Calculated properties

| compound | case | functional | remark | result |
|---|---|---|---|---|
| TiO2/SiO2 superlattice (rutile phase, (001) stacking) | 1 and 3 cation planes in turn, stress-free, space group Cmmm, the ideal rutile cell's axes a ≤ b | GGA-PBEsol | the same calculation in PBEsol on the r2SCAN+rVV10 structure missed its lab check | optical permittivity along a 4.39; optical permittivity along b 4.39; optical permittivity along c 4.93 |
| Si(001)-(2×1):H surface with SB steps of the rebonded type, bare only at the reaction site | reaction Si3H8(g) → Si3H7* + H* (dissociative adsorption) at two neighbouring rebonded atoms at a step's foot (bare Si and bare Si), 4.73 nm² supercell | r2SCAN+rVV10 | - | zero-point correction to the adsorption energy before reaction 0.00 eV; zero-point correction to the reaction energy (from the separated reactants to the product) 0.05 eV |
| 4H-carborundum | platinum interstitial (Pt_i), total spin moment of 0 μB in the +2 charge state and 1 μB in the +1 charge state | HSE06 | such barriers missed their lab check, and real ones can be far lower | classical capture barrier from the configuration-coordinate curves (hole capture at charge +1) 0.00 eV; Marcus capture barrier (hole capture at charge +1) 0.00 eV |
| gaseous SeF3⁺ | singlet, cation of: selenium trifluoride | ωB97X-D3(BJ) | - | harmonic wavenumber (mode 1 of 6 in ascending order) 291 cm-1; harmonic wavenumber (mode 2 of 6 in ascending order) 293 cm-1; harmonic wavenumber (mode 3 of 6 in ascending order) 371 cm-1; harmonic wavenumber (mode 4 of 6 in ascending order) 827 cm-1; harmonic wavenumber (mode 5 of 6 in ascending order) 828 cm-1; harmonic wavenumber (mode 6 of 6 in ascending order) 848 cm-1 |
| Ge(100)-(2×1):H with one H per dimer atom | etch step (*Ge)2(*GeH)GeH + CF2(g) → (*Ge)2GeH-CF2-*GeH (CF2 inserting into the Ge-Ge dimer bond), cell area 1.28 nm² | transition-state theory on rev-vdW-DF2//r2SCAN+rVV10 | r2SCAN+rVV10 missed its lab check on barriers | log10 of the rate of crossing the barrier in s⁻¹ (from the gas at 1 Torr, per free site, 25 °C) -5.6; log10 of the rate of crossing the barrier in s⁻¹ (from the gas at 1 Torr, per free site, 250 °C) -2.6; log10 of the rate of crossing the barrier in s⁻¹ (from the gas at 1 Torr, per free site, 600 °C) -0.9; log10 of the rate constant of crossing the barrier in s⁻¹ (from the adsorbed state, 25 °C) 2.4; log10 of the rate constant of crossing the barrier in s⁻¹ (from the adsorbed state, 250 °C) 6.2 |
| a free-standing (112) film of 8 cation layers cut from tetragonal (P42/nmc) HfO2 | indexed on a 3.6 × 3.6 × 5.2 Å cell, with 1 × (3 O replaced by 2 N) on each face per 36 Å² cell | r2SCAN+rVV10 | not checked against measurements; the film left that phase as it relaxed, and what it became depends on the search | mean bond length of O bound to 3 cations (at the face with the lower vacuum level) 2.13 Å; mean Bader charge of O bound to 3 cations (at the face with the lower vacuum level) -1.33 e |
| gas-phase dissociative ionization e⁻ + Ru(CO)3(NMe3) → Ru(CO)2(NMe3)⁺ (rearranged) + CO + 2 e⁻ | - | B2GP-PLYP-D3(BJ)//ωB97X-D3(BJ) | not checked against measurements | thermochemical threshold energy at 0 K 8.41 eV |
| gaseous Si(OH)4⁺ | doublet, cation of: tetrahydroxysilane | ωB97X-D3(BJ) | - | shortest Si-O distance (center to ligand) 1.580 Å; longest Si-O distance (center to ligand) 1.685 Å; smallest O-Si-O angle 82 degrees; largest O-Si-O angle 124 degrees |
| one Fe atom on free-standing pristine monolayer 1H-MoS2 | where it lands, in a periodic sheet of 81 atoms | HSE06+rVV10 on r2SCAN+rVV10 geometries | - | highest filled level relative to the vacuum (on the atom's side) -5.18 eV; lowest empty level relative to the vacuum (on the atom's side) -4.03 eV |
| beta-Si3N4 (0001) with 6.0 OH and 6.0 NH groups per nm² | reaction O-H* + Ru(EtCp)2 → O-Ru(EtCp)* + EtCpH (Ru(EtCp)2 = bis(ethylcyclopentadienyl)ruthenium), 1.50 nm² slab cell, gas phase at 10 Pa | transition-state theory on r2SCAN+rVV10 | not checked against measurements; the slab has a lower form | Arrhenius activation energy of desorption of the gaseous product (250 °C) 1.29 eV; log10 of the prefactor of desorption of the gaseous product in s⁻¹ (250 °C) 19.7; log10 of the rate constant of desorption of the gaseous product in s⁻¹ (250 °C) 7.2 |
| CuAu-ordered Ga0.5Al0.5As | gadolinium-on-gallium substitution (Gd_Ga), atomically ordered alloy | r²SCAN | - | Bader charge of the Gd atom (defect charge 0) 1.67 e |
| antipolar o-Hf0.5Zr0.5O2 (100) film (Pbca, freestanding, 5 cation layers thick) | hkl relative to a 10.0 Å × 5.2 Å × 5.1 Å cell, alternating Hf and Zr cation planes, unpassivated | PBEsol in Quantum ESPRESSO on r2SCAN+rVV10 geometries | not checked against measurements | surface energy (mean of both faces) 1.93 J/m² |